* V<sub>2</sub>Al (space group #63): PBEsol density of states within about 0.2 eV of the Fermi level 0.896 states/eV per atom, shear modulus (Hill average) 64.46 GPa, Young's modulus (Hill average) 171.2 GPa, Drude plasma energy (mean over directions) 3.006 eV, resistivity times mean free path, ρλ (mean over directions) 13.09 10⁻¹⁶ Ω m², Poisson's ratio (Hill average) 0.328
* Cs<sub>2</sub>KZrOF<sub>5</sub> (space group #107): HSE06 formation energy -3.2 eV per atom
* Ti<sub>2</sub>CuPtGa<sub>2</sub> (space group #187): PBEsol density of states within about 0.2 eV of the Fermi level 0.760 states/eV per atom, shear modulus (Hill average) 67.96 GPa, Young's modulus (Hill average) 178.4 GPa, elastic constant C11 295.9 GPa, elastic constant C12 132.5 GPa, elastic constant C13 97.11 GPa
* Mo<sub>5</sub>RuPtAl (space group #25): PET-OMat-S (machine-learned potential) shear modulus (Hill average) 90.99 GPa, Young's modulus (Hill average) 241.6 GPa, Poisson's ratio (Hill average) 0.328, longitudinal speed of sound in a polycrystal 5.706 km/s, transverse speed of sound in a polycrystal 2.890 km/s, elastic Debye temperature 388.5 K
* InGa<sub>2</sub>AlSb<sub>4</sub> (space group #82), +3% [110] uniaxial strain, lateral dimensions fixed: r²SCAN lowest optical phonon at the zone centre (negative if imaginary) 57.43 cm⁻¹
* La<sub>2</sub>ZnGa (space group #25): SOGGA volume 24 Å³ per atom
* Mg<sub>2</sub>Cd<sub>2</sub>HgSeTe<sub>4</sub> (space group #8): PET-OMAD-S (machine-learned potential) bulk modulus 39 GPa
* LaSc2In2Ga (space group I4/mmm): LDA calculated band gap 0.0 eV